Simulation summary

## MgCr6Al2GaAs3 (P-6m2, No. 187), +1% biaxial strain in (0001), no Poisson relaxation
GGA-PBE results
mean distance to the nearest neighbour: 2.568 Å
shortest distance from Mg to its first shell of neighbours: 2.826 Å
longest distance from Mg to its first shell of neighbours: 3.280 Å

## CdFeOS (R3m, No. 160), under uniaxial strain of -1.5% in the [0001] direction, other dimensions fixed
GGA-PBEsol results
mean distance to the nearest neighbour: 2.290 Å
shortest distance from Fe to its first shell of neighbours: 2.228 Å
longest distance from Fe to its first shell of neighbours: 2.357 Å

## α-cristobalite SiO2 (P41212), +1.5% shear strain between [110] and [001]
GGA-PBEsol results
mean distance to the nearest neighbour: 1.618 Å
shortest distance from Si to its first shell of neighbours: 1.617 Å
longest distance from Si to its first shell of neighbours: 1.621 Å

## Sr2HfZrO6 (Pmm2), on the lattice of Sr2HfTiO6
GGA-PBEsol results
mean distance to the nearest neighbour: 2.116 Å
mean distance from the Zr site to its 6 nearest neighbours: 2.018 Å

## Ti2NbVSi8 (C222), +2.25% shear strain between [010] and [100]
GGA-PBEsol results
mean distance to the nearest neighbour: 2.498 Å
shortest distance from Ti to its first shell of neighbours: 2.525 Å
longest distance from Ti to its first shell of neighbours: 2.779 Å

## PbS (Pnma), on the lattice of SnS
rVV10 results
mean distance to the nearest neighbour: 2.881 Å
mean distance from the Pb site to its 3 nearest neighbours: 2.922 Å

## TaVO5 (Cmcm, No. 63), at the lattice parameters of TaNbO5
GGA-PBE results
mean distance to the nearest neighbour: 1.894 Å
mean distance from the V site to its 5 nearest neighbours: 1.876 Å

## CdMgCl4, sheet, isotropic in-plane strain of +1.6%
GGA-PBE results
mean distance to the nearest neighbour: 2.574 Å
height between the outermost atoms: 2.793 Å
shortest distance from Cl to its first shell of neighbours: 2.548 Å
longest distance from Cl to its first shell of neighbours: 2.686 Å

## In4As3Sb (Cm, No. 8), +2% biaxial strain in (001), no Poisson relaxation
GGA-PBEsol results
mean distance to the nearest neighbour: 2.693 Å
shortest distance from As to its first shell of neighbours: 2.663 Å
longest distance from As to its first shell of neighbours: 2.726 Å

## KAgVF6 (F-43m, No. 216), at the lattice parameters of KNaVF6
GGA-PBEsol results
mean distance to the nearest neighbour: 2.004 Å
mean distance from the Ag site to its 6 nearest neighbours: 2.269 Å

## La4As3 (I-43d, No. 220), at the lattice parameters of La4Sb3
GGA-PBEsol results
mean distance to the nearest neighbour: 3.104 Å
mean distance from the As site to its 8 nearest neighbours: 3.323 Å

## Zr3PtS8 (R-3m), -3% biaxial strain in the (11-20) plane, other dimensions held
GGA-PBE results
mean distance to the nearest neighbour: 2.484 Å
shortest distance from Zr to its first shell of neighbours: 2.537 Å
longest distance from Zr to its first shell of neighbours: 2.572 Å

## Ba2TiSnO6 (P4/mmm, No. 123), -2.25% biaxial strain in (110), no Poisson relaxation
GGA-PBEsol results
mean distance to the nearest neighbour: 2.134 Å
shortest distance from Ti to its first shell of neighbours: 1.908 Å
longest distance from Ti to its first shell of neighbours: 2.011 Å

## argutite (germanium dioxide), strained +1.12% in shear between [110] and [001]
GGA-PBEsol results
mean distance to the nearest neighbour: 1.880 Å
shortest distance from Ge to its first shell of neighbours: 1.877 Å
longest distance from Ge to its first shell of neighbours: 1.918 Å

## LaPb3 (Pm-3m, No. 221), at the lattice parameters of LaSn3
GGA-PBEsol results
mean distance to the nearest neighbour: 3.342 Å
mean distance from the Pb site to its 12 nearest neighbours: 3.342 Å

## VO2 (vanadium dioxide) (P2_1/c, No. 14), at the lattice parameters of ZrO2
GGA-PBE results
mean distance to the nearest neighbour: 1.795 Å
mean distance from the V site to its 7 nearest neighbours: 2.228 Å

## Sn2ZrTiO6 (P4/mmm), on the lattice of Pb2ZrTiO6
GGA-PBEsol results
mean distance to the nearest neighbour: 2.136 Å
mean distance from the Sn site to its 12 nearest neighbours: 2.855 Å

## Pt3Au (Pm-3m, No. 221), at the lattice parameters of Fe3Au
GGA-PBEsol results
mean distance to the nearest neighbour: 2.621 Å
mean distance from the Pt site to its 12 nearest neighbours: 2.621 Å

## B7N4P3 (R3m, No. 160), +1.5% biaxial strain in (0001), no Poisson relaxation
GGA-PBEsol results
mean distance to the nearest neighbour: 1.664 Å
shortest distance from P to its first shell of neighbours: 1.831 Å
longest distance from P to its first shell of neighbours: 1.972 Å

## Sr2In3As3 (P4mm, No. 99), at the lattice parameters of Ca2In3As3
GGA-PBEsol results
mean distance to the nearest neighbour: 2.961 Å
mean distance from the Sr site to its 12 nearest neighbours: 3.223 Å

## Ni4GeSi3 (Amm2, No. 38), +1.5% biaxial strain in (001), no Poisson relaxation
r²SCAN results
mean distance to the nearest neighbour: 2.328 Å
shortest distance from Ni to its first shell of neighbours: 2.317 Å
longest distance from Ni to its first shell of neighbours: 3.011 Å

## Hf2ZrGeO8 (Pmm2), on the lattice of Hf2ZrNbO8
GGA-PBEsol results
mean distance to the nearest neighbour: 2.028 Å
mean distance from the Ge site to its 4 nearest neighbours: 1.994 Å

## LiZrNbAg (Pmm2, No. 25), at the lattice parameters of LiZrNbCu
GGA-PBE results
mean distance to the nearest neighbour: 2.629 Å
mean distance from the Ag site to its 11 nearest neighbours: 2.830 Å

## LaAlSi (I4_1md, No. 109), +2% biaxial strain in (001), no Poisson relaxation
GGA-PBE results
mean distance to the nearest neighbour: 2.734 Å
shortest distance from Al to its first shell of neighbours: 2.463 Å
longest distance from Al to its first shell of neighbours: 2.514 Å